Simulation summary

AgPuF6 (P-31c)
functional: DFT (r2SCAN)
net magnetic moment: 0.38 μB per atom